Calculated properties

* ZrWS4 (Cm): r2SCAN+D3(BJ)-ATM formation enthalpy -1.21 eV/atom
* O2 Se1 Sr1 Zr1 (P4mm): PBE0-1/3 computed lowest direct bandgap 5.363 eV
* ordered Ba$_{0.5}$Sr$_{0.5}$Bi$_5$ (C2/m), sheared by +6.75% between the [010] and [100] axes: PET-OMat-S (machine-learned potential) (remark: doubtful: it relaxed to a cell whose proportions differ from the given one's by over 8%; without LO-TO splitting) highest Γ-point phonon frequency 99 cm⁻¹
* Ca1 I6 Rb1 Sb1 (P312), biaxial ε$_∥$ = -0.75%, (0001) plane: r2SCAN meta-GGA energy difference ΔE with respect to the unstrained lattice 0.322 meV/atom, direction-averaged in-plane stress σ$_{ip}$ (positive for tension) -0.140 GPa
* Ca1 O2 (Pna2$_1$), biaxial ε$_∥$ = -1%, (001) plane: DSH computed band gap E$_g$ 8.24 eV
* Bi2 K1 Mg2 Rb1 (P4mm): AM05 computed lowest direct bandgap 0.446 eV
* As1 Mn2 (P4/nmm): HSE06 hybrid DFT magnetization M 2.95 μ_B/atom
* Al2 O5 Zr1 (Cmcm), biaxial ε$_∥$ = -1%, (001) plane: r2SCAN meta-GGA first-shell O bond distance (max.) 2.279 Å, out-of-plane strain ε$_⊥$ for the (001) orientation 1.176 %
* O4 Sb1 Sc1 (Cmmm): r2SCAN meta-GGA min. optical phonon freq. at Γ (imag. as negative) 124.8 cm⁻¹, Tr(κ$_L$)/3 at 300 K 34.49 W/(m·K), isotopically pure lattice thermal conductivity κ$_{pure}$ at 300 K, averaged over x, y and z 34.69 W/(m·K)
* Lu4Te5S (Pm): PET-MAD-S 1.6 (machine-learned potential) polycrystalline transverse sound velocity 1.707 km s⁻¹, elastic-constant Debye temperature T$_D$ 177.9 K
* Nb4 W1 (R$\bar{3}$m): HSE06 hybrid DFT formation enthalpy -0.02 eV/atom
* PbZnO2 (Pnma), at 8 GPa: r2SCAN meta-GGA volume 13.5 A^3/atom